PET-MAD-S 1.6 (machine-learned potential) run on MgSn2S3 in P-3m1 finished: shear modulus (Hill average) = 33.12 GPa, Young's modulus (Hill average) = 84.28 GPa, elastic constant C11 = 96.02 GPa, elastic constant C12 = 36.47 GPa, elastic constant C13 = 47.19 GPa, elastic constant C33 = 103.8 GPa
PET-OMAD-S (machine-learned potential) run on MgHgTe2 in I-42d finished: shear modulus (Hill average) = 8.20 GPa, Young's modulus (Hill average) = 22.92 GPa, elastic constant C11 = 42.57 GPa, elastic constant C12 = 34.69 GPa, elastic constant C13 = 34.01 GPa, elastic constant C33 = 42.99 GPa
PET-OMat-S (machine-learned potential) run on YAu2In2 in I4/mmm (remark: doubtful: the cell is unstable against strain in DFT) finished: shear modulus (Hill average) = 15.51 GPa, Young's modulus (Hill average) = 43.86 GPa, elastic constant C11 = 99.88 GPa, elastic constant C12 = 97.11 GPa, elastic constant C13 = 54.10 GPa, elastic constant C33 = 149.9 GPa
DFT (PBEsol) run on Cd3In2GaSb3S3 in Cm finished: shear modulus (Hill average) = 20.31 GPa, Young's modulus (Hill average) = 53.63 GPa, highest zone-centre vibration of the computed cell = 295.9 cm⁻¹, energy of mixing from CdGaSbS and CdInSbS in the R3m structure = -0.888 meV/atom, Poisson's ratio (Hill average) = 0.320, longitudinal speed of sound in a polycrystal = 3.806 km/s
MACE-MPA-0 (machine-learned potential) run on NaLiPd3O4 in Imm2 finished: shear modulus (Hill average) = 32.88 GPa, Young's modulus (Hill average) = 88.95 GPa, highest zone-centre vibration of the computed cell = 538.1 cm⁻¹, Poisson's ratio (Hill average) = 0.353, longitudinal speed of sound in a polycrystal = 4.803 km/s, transverse speed of sound in a polycrystal = 2.291 km/s
DFT (PBEsol) run on HfZr2SiO8 in P-42m finished: shear modulus (Hill average) = 96.98 GPa, Young's modulus (Hill average) = 256.5 GPa, elastic constant C11 = 396.7 GPa, elastic constant C12 = 159.5 GPa, elastic constant C13 = 165.6 GPa
PET-OMAD-S (machine-learned potential) run on Rb3AuI2 in Immm finished: shear modulus (Hill average) = 4.91 GPa, Young's modulus (Hill average) = 12.80 GPa, Poisson's ratio (Hill average) = 0.305, longitudinal speed of sound in a polycrystal = 2.026 km/s, transverse speed of sound in a polycrystal = 1.073 km/s, elastic Debye temperature = 99.71 K
DFT (PBEsol) run on Sn2Pb3Se6 in C2 finished: shear modulus (Hill average) = 16.67 GPa, Young's modulus (Hill average) = 42.39 GPa, Poisson's ratio (Hill average) = 0.271, longitudinal speed of sound in a polycrystal = 2.750 km/s, transverse speed of sound in a polycrystal = 1.541 km/s, elastic Debye temperature = 166.9 K
MACE-MPA-0 (machine-learned potential) run on NaGeNO in Pmmn finished: shear modulus (Hill average) = 60.58 GPa, Young's modulus (Hill average) = 150.1 GPa, Poisson's ratio (Hill average) = 0.239, longitudinal speed of sound in a polycrystal = 6.096 km/s, transverse speed of sound in a polycrystal = 3.569 km/s, elastic Debye temperature = 530.3 K
MACE-MPA-0 (machine-learned potential) run on Pb7STe6 in R-3m finished: shear modulus (Hill average) = 20.63 GPa, Young's modulus (Hill average) = 52.63 GPa, elastic constant C11 = 65.28 GPa, elastic constant C12 = 22.15 GPa, elastic constant C13 = 30.19 GPa, elastic constant C33 = 55.82 GPa
PET-OMat-S (machine-learned potential) run on Ti3Al2 in R-3m finished: shear modulus (Hill average) = 44.02 GPa, Young's modulus (Hill average) = 116.7 GPa, elastic constant C11 = 200.5 GPa, elastic constant C12 = 85.26 GPa, elastic constant C13 = 55.36 GPa, elastic constant C33 = 210.7 GPa
DFT (PBEsol) run on InGaS3 in P63/mmc finished: shear modulus (Hill average) = 27.17 GPa, Young's modulus (Hill average) = 73.22 GPa, elastic constant C11 = 111.4 GPa, elastic constant C12 = 81.66 GPa, elastic constant C13 = 47.66 GPa, elastic constant C33 = 143.2 GPa
DFT (PBEsol) run on TiSnO4 in I-4m2 finished: shear modulus (Hill average) = 45.99 GPa, Young's modulus (Hill average) = 127.0 GPa, highest zone-centre vibration of the computed cell = 785.0 cm⁻¹, energy of mixing from TiO2 and SnO2 in the I41/amd structure = 39.02 meV/atom, Poisson's ratio (Hill average) = 0.381, longitudinal speed of sound in a polycrystal = 6.893 km/s
PET-OMat-S (machine-learned potential) run on V6IrGa in Pm-3 finished: shear modulus (Hill average) = 90.60 GPa, Young's modulus (Hill average) = 235.3 GPa, elastic constant C11 = 362.4 GPa, elastic constant C12 = 110.6 GPa, elastic constant C44 = 72.50 GPa, Poisson's ratio (Hill average) = 0.298
MACE-MPA-0 (machine-learned potential) run on Ta3NbAs4Se4 in Pm (remark: doubtful: it relaxed to a cell whose proportions differ from the given one's by over 8%) finished: shear modulus (Hill average) = 37.41 GPa, Young's modulus (Hill average) = 101.0 GPa, Poisson's ratio (Hill average) = 0.350, longitudinal speed of sound in a polycrystal = 4.246 km/s, transverse speed of sound in a polycrystal = 2.038 km/s, elastic Debye temperature = 254.7 K
SevenNet-0 (machine-learned potential) run on KAgZn3S4 in Cm finished: shear modulus (Hill average) = 13.57 GPa, Young's modulus (Hill average) = 36.49 GPa, highest zone-centre vibration of the computed cell = 295.8 cm⁻¹, Poisson's ratio (Hill average) = 0.344, longitudinal speed of sound in a polycrystal = 3.832 km/s, transverse speed of sound in a polycrystal = 1.867 km/s
DFT (PBEsol) run on Ga8N5P3 in P3m1 finished: shear modulus (Hill average) = 69.08 GPa, Young's modulus (Hill average) = 175.1 GPa, elastic constant C11 = 215.7 GPa, elastic constant C12 = 75.10 GPa, elastic constant C13 = 71.04 GPa, elastic constant C33 = 267.8 GPa
PET-OMat-S (machine-learned potential) run on In2Ga2AlAs5 in R3m finished: shear modulus (Hill average) = 30.78 GPa, Young's modulus (Hill average) = 77.78 GPa, elastic constant C11 = 99.66 GPa, elastic constant C12 = 33.94 GPa, elastic constant C13 = 28.70 GPa, elastic constant C33 = 111.3 GPa
MACE-MPA-0 (machine-learned potential) run on TiPt3In2 in P4/mmm (remark: doubtful: it relaxed to a cell whose proportions differ from the given one's by over 8%) finished: shear modulus (Hill average) = 33.65 GPa, Young's modulus (Hill average) = 93.89 GPa, elastic constant C11 = 174.7 GPa, elastic constant C12 = 152.8 GPa, elastic constant C13 = 126.6 GPa, elastic constant C33 = 182.0 GPa
SevenNet-l3i5 (machine-learned potential) run on BaAlCu2 in R3m finished: shear modulus (Hill average) = 17.52 GPa, Young's modulus (Hill average) = 46.56 GPa, elastic constant C11 = 94.70 GPa, elastic constant C12 = 42.05 GPa, elastic constant C13 = 17.28 GPa, elastic constant C33 = 74.27 GPa
DFT (PBEsol) run on SnSiO4 in Pnc2 finished: shear modulus (Hill average) = 86.67 GPa, Young's modulus (Hill average) = 229.2 GPa, Poisson's ratio (Hill average) = 0.322, longitudinal speed of sound in a polycrystal = 7.441 km/s, transverse speed of sound in a polycrystal = 3.812 km/s
PET-OMat-S (machine-learned potential) run on Ca4Zn2Ni3Ru in Cm finished: shear modulus (Hill average) = 28.51 GPa, Young's modulus (Hill average) = 74.25 GPa, highest zone-centre vibration of the computed cell = 234.7 cm⁻¹, energy of mixing from Ca2ZnNi2 and Ca2ZnRu2 in the Immm structure = 17.51 meV/atom, Poisson's ratio (Hill average) = 0.302, longitudinal speed of sound in a polycrystal = 4.571 km/s
MACE-MPA-0 (machine-learned potential) run on YInCO in R-3m finished: shear modulus (Hill average) = 54.22 GPa, Young's modulus (Hill average) = 142.0 GPa, elastic constant C11 = 213.7 GPa, elastic constant C12 = 77.48 GPa, elastic constant C13 = 81.51 GPa, elastic constant C33 = 209.0 GPa
PET-OMAD-S (machine-learned potential) run on Hg4CdS5 in I-4m2 finished: shear modulus (Hill average) = 14.57 GPa, Young's modulus (Hill average) = 40.38 GPa, elastic constant C11 = 84.25 GPa, elastic constant C12 = 38.78 GPa, elastic constant C13 = 54.13 GPa, elastic constant C33 = 68.13 GPa
DFT (PBEsol) run on Pb2SeS in C2/m finished: shear modulus (Hill average) = 31.19 GPa, Young's modulus (Hill average) = 79.05 GPa, highest zone-centre vibration of the computed cell = 202.8 cm⁻¹, Poisson's ratio (Hill average) = 0.267, longitudinal speed of sound in a polycrystal = 3.488 km/s, transverse speed of sound in a polycrystal = 1.966 km/s
MACE-MPA-0 (machine-learned potential) run on V4Fe5CoAl2 in I4/mmm finished: shear modulus (Hill average) = 75.23 GPa, Young's modulus (Hill average) = 195.5 GPa, highest zone-centre vibration of the computed cell = 348.5 cm⁻¹, Poisson's ratio (Hill average) = 0.299, longitudinal speed of sound in a polycrystal = 6.160 km/s, transverse speed of sound in a polycrystal = 3.297 km/s
MACE-MPA-0 (machine-learned potential) run on Y4Ti4SiGe3 in I4mm finished: shear modulus (Hill average) = 54.19 GPa, Young's modulus (Hill average) = 133.6 GPa, highest zone-centre vibration of the computed cell = 269.7 cm⁻¹, energy of mixing from YTiGe and YTiSi in the P4/nmm structure = 0.540 meV/atom, Poisson's ratio (Hill average) = 0.233, longitudinal speed of sound in a polycrystal = 5.423 km/s
MACE-MPA-0 (machine-learned potential) run on In3AlAsSb3 in R3m finished: shear modulus (Hill average) = 19.23 GPa, Young's modulus (Hill average) = 50.45 GPa, elastic constant C11 = 76.33 GPa, elastic constant C12 = 31.99 GPa, elastic constant C13 = 26.27 GPa, elastic constant C33 = 79.83 GPa
DFT (PBEsol) run on NaTlFe2S4 in C2 finished: shear modulus (Hill average) = 9.87 GPa, Young's modulus (Hill average) = 26.61 GPa, largest spin moment on one atom = 2.266 μB, Poisson's ratio (Hill average) = 0.348, longitudinal speed of sound in a polycrystal = 3.031 km/s, transverse speed of sound in a polycrystal = 1.462 km/s
SevenNet-l3i5 (machine-learned potential) run on Be2HgZnTe4 in Cm finished: shear modulus (Hill average) = 19.01 GPa, Young's modulus (Hill average) = 49.88 GPa, Poisson's ratio (Hill average) = 0.312, longitudinal speed of sound in a polycrystal = 3.433 km/s, transverse speed of sound in a polycrystal = 1.796 km/s, elastic Debye temperature = 197.0 K
PET-OMat-S (machine-learned potential) run on Ta3Zn in Pm-3n finished: shear modulus (Hill average) = 49.20 GPa, Young's modulus (Hill average) = 133.5 GPa, elastic constant C11 = 298.7 GPa, elastic constant C12 = 83.03 GPa, elastic constant C44 = 27.28 GPa, Poisson's ratio (Hill average) = 0.356
vdW-DF run on HfRuBr6 in P-31m finished: shear modulus (Hill average) = 6.55 GPa, Young's modulus (Hill average) = 16.48 GPa, elastic constant C11 = 15.94 GPa, elastic constant C12 = 4.55 GPa, elastic constant C13 = 5.47 GPa, elastic constant C33 = 53.56 GPa